DFT results

- CoSi4 [I4/mmm], (001) facet, spin-unpolarized: r2SCAN work function Φ 4.96 eV
- pyrochlore Ir2Cd2O7, (110) facet: r2SCAN+rVV10 E_surf 1.71 J m-2
- Rh3Ni4 [I4/mmm]: r2SCAN bulk elastic modulus 228 GPa
- Sc6CoNi2 [I4/mcm]: r2SCAN formation energy from the elements -0.24 eV atom⁻¹
- β-GaS [P6_3/mmc]: r2SCAN+rVV10 bulk elastic modulus 35 GPa [measured: bulk modulus = 37 GPa]
- In31HfSb32 [P-43m]: r2SCAN+rVV10 formation energy from the elements -0.18 eV atom⁻¹
- RuScGe2 [Pbam]: r2SCAN average volume per atom 16.3 Å3/atom
- Ag2CoO5 [C2/c], (11-1) surface: r2SCAN E_surf 0.22 J m-2
- BiN9 [P-1]: a fit to the RPA's screening (on r2SCAN's bands) inverse screening length μ 1.28 Å⁻¹
- K4Nb3O10 [I4/mmm]: r2SCAN ρ 4.14 g/cm^3, energy above the lowest-energy combination of other phases 42 meV per atom, cohesive energy per atom 5.57 eV atom⁻¹, total DOS at the Fermi energy 0.15 per eV per atom
- SnZn3Na2As4 [Cm]: r2SCAN formation energy from the elements -0.41 eV atom⁻¹
- Zr2ScSb [Cmcm]: r2SCAN+rVV10 ρ 6.24 g/cm^3, energy above the lowest-energy combination of other phases 2 meV per atom, cohesive energy per atom 5.39 eV atom⁻¹, total DOS at the Fermi energy 0.87 per eV per atom
- ZnCu2SiS4 [Pmn2_1]: r2SCAN, without spin-orbit coupling, over all directions electron band mass 0.28 m_e
- SnMgK2Te4 [I-42m]: r2SCAN+rVV10 average volume per atom 33.8 Å3/atom
- Bi2Sc3Se [Fddd]: r2SCAN+rVV10 total magnetic moment per atom 0.00 Bohr magnetons per atom
- HgPo [Fm-3m]: r2SCAN+rVV10 formation energy from the elements 0.01 eV atom⁻¹